At the DFT (PBEsol) level, AgScSe$_2$ (No. 113) shows a bulk modulus of 68 GPa.
At the DFT (PBEsol) level, MgRh2 (Fd-3m) shows a bulk modulus of 169 GPa.
According to PET-OMAD-S (machine-learned potential), MoPdTi (No. 129) has a bulk modulus of 183 GPa.
According to DFT (PBEsol), ILi$_2$O$_6$Y (No. 148) has a bulk modulus of 111 GPa.
At the MACE-MPA-0 (machine-learned potential) level, HfZr4 (Immm) shows a bulk modulus of 107 GPa.
According to PET-MAD-S 1.6 (machine-learned potential), AlGa$_3$N$_3$Sb (No. 8) has a bulk modulus of 127 GPa.
At the DFT (PBEsol) level, ordered FrCs$_{0.5}$K$_{1.5}$Cl$_3$ (No. 12) shows a bulk modulus of 16 GPa.
According to EAM (force field), Al$_2$Cu$_3$Ni (No. 164) has a bulk modulus of 80 GPa.
At the HSE06 hybrid DFT level, Bi$_2$SnZn (No. 122) shows a bulk modulus of 39 GPa.
According to MACE-MPA-0 (machine-learned potential), Sc2Co4BCSi2 (Amm2) has a bulk modulus of 144 GPa.
According to DFT (PBEsol), Ba$_2$LuO$_6$P (No. 225) has a bulk modulus of 170 GPa.
According to DFT (PBEsol), ordered Mg$_{0.5}$Zn$_{0.5}$GeAs$_2$ (No. 82) has a bulk modulus of 62 GPa.
According to DFT (PBEsol), Ti2MoCN2 (I4/mmm, #139) has a bulk modulus of 314 GPa.
At the DFT (PBEsol) level, TiVW$_2$ (No. 123) shows a bulk modulus of 227 GPa.
According to PET-OMat-S (machine-learned potential), FeTa$_2$V$_2$W (No. 99) has a bulk modulus of 206 GPa.
According to PET-MAD-S 1.6 (machine-learned potential), CuIrMo$_3$Ti$_3$ (No. 146) has a bulk modulus of 183 GPa.
According to SevenNet-l3i5 (machine-learned potential), F$_6$NbZn (No. 149) has a bulk modulus of 37 GPa.
According to DFT (PBEsol), Al$_3$MgRu$_2$ (No. 123) has a bulk modulus of 124 GPa.
At the DFT (PBEsol) level, TaIrSi2 (Pmc21) shows a bulk modulus of 211 GPa.
According to PET-MAD-S 1.6 (machine-learned potential), RbHgBiF6 (P312) has a bulk modulus of 24 GPa.
According to DFT (PBEsol), Mg2WPt3 (P4/mmm) has a bulk modulus of 177 GPa.
At the MACE-MPA-0 (machine-learned potential) level, AgInSe2O8 (C2/m) shows a bulk modulus of 36 GPa.
According to MACE-MPA-0 (machine-learned potential), CoLa$_2$RhSi$_6$ (No. 38) has a bulk modulus of 125 GPa.
At the rVV10 level, Nb4SiGe3Se4 (I-42m) shows a bulk modulus of 59 GPa.
According to rVV10, F$_4$Ir$_4$SSe$_3$ (No. 160) has a bulk modulus of 57 GPa.
According to rVV10, GeSSe (No. 10) has a bulk modulus of 38 GPa.
According to PET-MAD-S 1.6 (machine-learned potential), ordered In$_{0.25}$Al$_{0.75}$P$_{0.5}$Sb$_{0.5}$ (No. 8) has a bulk modulus of 61 GPa.
At the PET-OMAD-S (machine-learned potential) level, Hg$_2$MgSe$_3$ (No. 36) shows a bulk modulus of 48 GPa.
At the DFT (PBEsol) level, Lu$_2$SbTe (No. 123) shows a bulk modulus of 72 GPa.
At the MACE-MPA-0 (machine-learned potential) level, ordered Rb$_{0.25}$K$_{0.75}$CuO (No. 44) shows a bulk modulus of 27 GPa.
According to PET-OMAD-S (machine-learned potential), Be$_3$MgSe$_4$ (No. 215) has a bulk modulus of 67 GPa.
According to rVV10, RaGa2Br6 (R3) has a bulk modulus of 11 GPa.